DFT results

ordered Si0.5Sn0.5 [P63mc, hexagonal] / optB88-vdW / lowest optical phonon at the zone centre (negative if imaginary): 46.16 cm⁻¹
W3Pt2Al4 [C222] / EAM (force field) (remark: doubtful: it relaxed to a cell whose proportions differ from the given one's by over 8%) / lowest optical phonon at the zone centre (negative if imaginary): 28.02 cm⁻¹
ordered MnS0.5Se0.5 [R-3m, rhombohedral] / PET-OMat-S (machine-learned potential) / lowest optical phonon at the zone centre (negative if imaginary): 111.4 cm⁻¹
WO3 [Pm-3m, cubic], [111] axis strained uniaxially by -1.2% / DFT (r2SCAN) / lowest optical phonon at the zone centre (negative if imaginary): -276.6 cm⁻¹
ordered In0.75Ga0.25 [Cmmm, orthorhombic], at a pressure of 4 GPa / DFT-PBEsol / lowest optical phonon at the zone centre (negative if imaginary): 38.24 cm⁻¹
BiSbTe3, atomically thin sheet, in-plane εxx = εyy = +1.5% / DFT (LDA) / lowest optical phonon at the zone centre (negative if imaginary): 42.65 cm⁻¹
Sb2ScAlO6 [C2/m, monoclinic] / PET-OMat-S (machine-learned potential) / lowest optical phonon at the zone centre (negative if imaginary): -306.2 cm⁻¹
ordered Ge0.125Si0.875 [P-43m, cubic] / DFT (LDA) / lowest optical phonon at the zone centre (negative if imaginary): 109.0 cm⁻¹
InGa2AlS6 [R3, rhombohedral] / MACE-MPA-0 (machine-learned potential) / lowest optical phonon at the zone centre (negative if imaginary): 59.53 cm⁻¹
Ti2CoAl [P4/mmm, tetragonal] / EAM (force field) (remark: doubtful: it relaxed to a cell whose proportions differ from the given one's by over 8%) / lowest optical phonon at the zone centre (negative if imaginary): 166.5 cm⁻¹
MoCu2Al [F-43m, cubic] / EAM (force field) / lowest optical phonon at the zone centre (negative if imaginary): 173.1 cm⁻¹
BaPd2Bi2 [P4/mmm, tetragonal] / DFT-PBEsol / lowest optical phonon at the zone centre (negative if imaginary): 13.75 cm⁻¹
Sr2PbTiO6 [P4mm] / SevenNet-0 (machine-learned potential) (remark: doubtful: it relaxed to a cell whose proportions differ from the given one's by over 8%) / lowest optical phonon at the zone centre (negative if imaginary): 51.28 cm⁻¹
LaCuOS [P4/nmm] / DFT-PBEsol / lowest optical phonon at the zone centre (negative if imaginary): 69.58 cm⁻¹
ZrTe2, atomically thin sheet / DFT-PBE / lowest optical phonon at the zone centre (negative if imaginary): 95.59 cm⁻¹
MnAgAl2 [P4/mmm, tetragonal] / MACE-MPA-0 (machine-learned potential) / lowest optical phonon at the zone centre (negative if imaginary): 73.69 cm⁻¹